Computed values

Q: What does r²SCAN+rVV10 give for the reaction O-AlMe2* + AcOH → O-AlMe(OAc)* + CH4 (co-reactant's ligand exchange; following O-H* + AlMe3 → O-AlMe2* + CH4; the grafted Al is bonded to one O and one OH of the surface) on OH-terminated α-cristobalite SiO$_2$(101) with 4.9 OH nm⁻² as single silanols (simulation box cross-sectional area: 1.63 nm2)?
A: The pre-reaction HOMO level of the slab relative to E$_{vac}$ is -6.67 eV, the E$_{LUMO}$ − E$_{vac}$ of the slab before reaction is -1.56 eV and the change in outward dipole moment per cell from the initial surface to the transition state is 0.47 e Å.

Q: What does r²SCAN+rVV10 give for the etch step (*Si)3SiCl + H2O(g) → (*Si)2SiCl(OH) + *SiH (H2O breaking the Si-Si back bond) on Si(111), with one Cl on each top Si atom (1.15 nm² cell) (remark: its k-points omit Γ, so the gap may be too wide)?
A: The E$_{HOMO}$ (slab, before reaction, vs. vacuum) is -6.03 eV and the vacuum-aligned LUMO level of the starting slab is -4.71 eV.